First-principles data

[hybrid DFT (HSE06)] monoclinic ZrO2 [P21/c], interstitial H next to interstitial O: binding energy for (H(i)–O(i))⁺³ from H(i)⁺¹ + O(i)⁺² (> 0 is attractive) = -0.17 eV
[hybrid DFT (HSE06)] rhombohedral AlLaO3, fluorine incorporated on the oxygen sublattice paired with a vacancy on the aluminum sublattice (remark: the host may rearrange around F_O–v_Al(+2); the host may rearrange around v_Al(+2); a lower state of v_Al(+2) may be missing; a level of F_O–v_Al may be missing): binding energy for Fermi level at the valence band maximum (> 0 is attractive) = 0.24 eV
[hybrid DFT (HSE06)] α-quartz GeO2 [P3121], aluminum incorporated on the germanium sublattice paired with a hydrogen interstitial (remark: the host may rearrange around H_i(-1)): binding energy for Fermi level at the conduction band minimum (> 0 is attractive) = -0.20 eV
[hybrid DFT (HSE06)] theta-Al2O3 [C2/m], Si on Al's site next to a vacancy of O (remark: Si_Al–v_O(+3) is lower with its parts further apart): binding energy for (Si(Al)–V(O))⁺³ from Si(Al)⁺¹ + V(O)⁺² (> 0 is attractive) = -1.13 eV